Simulation summary

Crystal; Symmetry; Case; Functional; Remark; Surface formation energy [J/m²]
LiCd2InTe4; I-42m; (101) surface; r²SCAN; -; 0.35
Cs-Ba-Bi compound Cs2Ba3Bi4; Pnma; (121)-oriented surface; r2SCAN+rVV10; -; 0.47
Nb-Mn-Ni-Be compound Nb4Mn6NiBe; P-3m1; (10-10)-oriented surface, ISPIN = 1; PBEsol; -; 3.46
Fe3Al (triiron aluminide); Pm-3n; (321)-oriented surface; r²SCAN; -; 2.17
cesium barium titanium selenide (Cs2BaTiSe5); P21; (001)-oriented surface; r2SCAN+rVV10; -; 0.23
Y3BO3N2; Pmmm; (010)-oriented surface; r²SCAN; -; 0.80
Ca2Y2MnFeZr2O12; Cc; (11-1) surface; r²SCAN; -; 1.26
zirconium titanium oxide (Zr2TiO6); P-1; (-111)-oriented surface; r²SCAN; -; 0.80
AgHg2Si2F13; P-1; (1-11)-oriented surface; r²SCAN; -; 0.19
NaBaTaReO6; P42/mmc; (110)-oriented surface; r²SCAN; may be polar; 1.28
cesium potassium scandium fluoride (Cs2KScF6); Fm-3m; (111)-oriented surface; r²SCAN; -; 0.37
manganese aluminum oxide (Mn2Al2O7); P-1; (-121)-oriented surface; r²SCAN; -; 1.41